Within LAK on r2SCAN geometries, an O atom (bonded to 3 In and 1 Zn; 2.73 Å from the defect) at an O vacancy holding one H (charge -1; as H on metal; the missing O was bonded to 1 In, 1 Ga and 1 Zn; nearest metals In at 1.7 Å, Ga at 1.8 Å, Zn at 2.1 Å, Zn at 2.8 Å and Ga at 3.1 Å) in non-crystalline InGaZnO<sub>4</sub> formed by cooling at 3 kelvin per picosecond (remark: such values missed their lab check; a learned potential made the glass; metals trap two of the electrons, and in HSE06 such forms are almost never as stable as charge +1) is found to have a ¹⁷O C_Q of 1.85 MHz.